When tetragonal Ti₃Mn₂Co [P4/mmm] is calculated with r2SCAN meta-GGA, the unscreened plasma energy of free electrons is 4.24 eV, the least unscreened plasma energy over polarisations is 3.41 eV, the lowest plasmon is 10.55 eV, the sunlight absorbed by an opaque piece is 44 %, the daylight through a 10 nm film is 18 % and the width of hyperbolic range is 0.00 eV.
We ran r2SCAN meta-GGA on NaZn13-type LaCo₁₃ and found that its mean Bader basin volume (La) is 19.9 Å³ and its mean Bader basin volume (Co) is 12.0 Å³.